| Formula | Space group | Case | expt. | Theory | Remark | Result |
|---|---|---|---|---|---|---|
| In2Ga5Sb4As3 | Cm | - | - | PET-OMAD-S (machine-learned potential) | without LO-TO splitting | highest phonon wavenumber at q = 0 (without LO–TO splitting) 238 1/cm |
| InV2 | I4/mmm | under uniaxial strain of +1.5% in the [001] direction | - | optB88-vdW | - | density of states N(E) averaged over approximately EF ± 0.2 eV 0.734 states/eV per atom; mean Fermi velocity ⟨vF⟩ 3.417 10⁵ m/s; strain-induced change in total energy 1.559 meV/atom; axial stress under uniaxial loading (tensile positive) 2.111 GPa |
| MgPb5SSe5 | P2/m | +4.5% biaxial strain in (001), no Poisson relaxation | - | HSE | without LO-TO splitting | highest phonon wavenumber at q = 0 (without LO–TO splitting) 218 1/cm |
| As3P5Tc2 | P1 | - | - | r²SCAN | - | volume 17.2 Å³ per atom |
| AsCa2ClMg2Se2 | Imm2 | - | - | MVS | - | direction-averaged hole mass mh (harmonic mean) 0.674 mₑ |
| AgBaI3 | C2/m | - | - | r2SCAN+D4 | - | static dielectric constant ε0 8.1 |
| Ta5NbSi2 | P-4m2 | - | - | AM05 | doubtful: the cell and its end members may not have kept one structure | formation energy referenced to the Pm-3n phases of Nb3Si and Ta3Si -0.006 meV/atom |
| TeS2 (tellurium disulfide) | C2 | - | - | GW (G0W0@r2SCAN) | - | calculated min. direct gap 2.316 eV |
| InIr2Zr | P4/mmm | - | - | MACE-MPA-0 (machine-learned potential) | - | shear modulus (VRH average) 77.97 GPa; E_Hill 206.6 GPa; elastic constant C11 285.0 GPa; elastic constant C12 141.7 GPa; elastic constant C13 161.2 GPa; elastic constant C33 271.3 GPa |
| LiS2Y | I41/amd | -1.6% equibiaxial strain in (001) | - | r²SCAN | - | strain-induced change in total energy 5.934 meV/atom; half-trace of the in-plane stress tensor (compression negative) -2.975 GPa |
| NiAs-type magnesium telluride | P63/mmc | - | MgTe (phase not stated): band gap = 3.49 eV | DFT-LDA | - | calculated band gap 0.67 eV |
| RhV | P4/mmm | - | - | r²SCAN | - | lowest q = 0 optical phonon frequency ν_opt (minus sign if imaginary) 176.8 1/cm |
| NbNi | Cmcm | - | - | GGA-PBEsol | - | VRH Poisson's ratio 0.417; longitudinal sound velocity vl (polycrystalline) 5.320 km s⁻¹; aggregate shear-wave velocity VS 2.009 km s⁻¹; Debye characteristic temperature from elastic data 281.6 K |
| MgCd2SSe2 | P3m1 | - | - | HSE | - | calculated band gap 1.10 eV |
| CdCu2GeSSe2Te | Cm | - | - | HISS+SOC | - | calculated band gap 1.41 eV |
| Au5Si | P-62m | - | - | SOGGA11 | - | ΔHf 0.10 eV per atom |
| CHf3N3Nb | Pmm2 | - | - | r2SCAN-L | doubtful: the k-mesh, or the interpolation on it, may be too coarse | density of states N(E) averaged over approximately EF ± 0.2 eV 0.298 states/eV per atom |
| CCo3Ta8 | P422 | - | - | OFR2 | doubtful: it includes the strain energy of another functional's geometry | ΔHf -0.19 eV per atom |
| CdZn3S2Se2 | Amm2 | on the lattice of MgZn3S2Se2 | - | r2SCAN+rVV10 | - | calculated min. direct gap 1.753 eV |
| K3SeO4H | P-43m | - | - | DFT-LDA | - | elastic constant C44 19.84 GPa; VRH Poisson's ratio 0.301; longitudinal sound velocity vl (polycrystalline) 4.541 km s⁻¹; aggregate shear-wave velocity VS 2.422 km s⁻¹; Debye characteristic temperature from elastic data 308.0 K |
| Al4SbBi3 | P-43m | - | - | HSE | - | ΔHf -0.09 eV per atom |
| rock-salt sodium bromide | - | strained +1.12% in shear between [110] and [001] | - | DFT-LDA | - | strain-induced change in total energy 0.104 meV/atom; tangential stress 0.121 GPa |
| SnS2 (stannic sulfide) | Pbcn | - | SnS2 (berndtite, P-3m1): formation enthalpy = -36.7 kcal/mol, or -0.53 eV/atom | AM05 | - | ΔHf -0.18 eV per atom |
| Al2As2GaInSb2 | Cm | - | - | vdW-DF-C09 | - | calculated min. direct gap 0.178 eV |
| InBiS2 | P2/c | - | - | HSE | - | calculated band gap 0.00 eV |
| BaGe2YZn2 | P-3m1 | - | - | rSCAN | - | calculated band gap 0.00 eV |
| Cl6NbV | I4/mmm | - | - | r²SCAN | not the ground state; doubtful: the gap is so narrow that the bands may be crossed or inverted | calculated band gap 0.13 eV |
| V2CuS4 | Imm2 | at 20 GPa | V2CuS4 (spinel, Fd-3m) at ambient pressure: band gap = 0 eV (a metal, no gap) | HSE | - | calculated band gap 0.00 eV |
| L12 Ag3In | - | under uniaxial strain of +1% in the [111] direction | - | PET-OMAD-S (machine-learned potential) | - | lowest q = 0 optical phonon frequency ν_opt (minus sign if imaginary) 87.87 1/cm |
| HfO8Si2Zr | I-4 | -1.2% equibiaxial strain in (001) | - | GGA-PBEsol | - | calculated band gap 4.41 eV |
| Ag10AuPt | Fmmm | - | - | GGA-PBEsol | - | lowest q = 0 optical phonon frequency ν_opt (minus sign if imaginary) 47.36 1/cm |
| Cl6LaLi2Na | R3 | - | - | rev-vdW-DF2 | - | calculated band gap 4.34 eV |